Computed values

formula; symmetry; system; method; result; lab value
InGa2AlO6; R3; -; r2SCAN meta-GGA; average volume per atom 10 Å³ per atom; -
ZnH2O2; -; 2D slab; HSE06 hybrid DFT; E_vac − E_VBM 5.1 eV; -
MgZnCl4; P2/m; on the lattice of MgCdCl4; PBE+D3(BJ); calculated Eg^dir 3.911 eV; -
Ni; Fm-3m; -; DFT (PBE); "C12 156.5 GPa; C44 127.7 GPa; max. atomic spin moment ms 0.665 μB; Poisson's ratio νH in the Hill approximation 0.294; longitudinal sound velocity vl (polycrystalline) 5.978 km s⁻¹; S-wave velocity of the polycrystalline material 3.228 km s⁻¹"; C12 147.3 GPa (single crystal, 293 K, adiabatic), C44 124.2 GPa (single crystal, 298 K), ordered moment 0.6 μB (fcc, for Ni, 0 K, neutron diffraction), Poisson's ratio 0.31 (293 K), longitudinal speed of sound 5.814 km/s (293 K, unmagnetized, hard), transverse speed of sound 3000 m/s (298 K)
Co11Pd3; P3m1; -2.4% biaxial strain in the (0001) plane; EAM (force field); average volume per atom 12 Å³ per atom; -
PbSc2SnO6; P4/mmm; -; PBEsol+U; calculated bandgap 0.0 eV; -
orthorhombic GeS; Pnma; +1.2% biaxial strain in the (100) plane; GLLB-SC; calculated bandgap 2.2 eV; unstrained GeS (orthorhombic, Pnma): band gap 1.65 eV (direct)
Ag2CuSn; P3m1; -; WC; mean density of states in a window of roughly ±0.2 eV centred on EF 0.354 states/eV per atom; -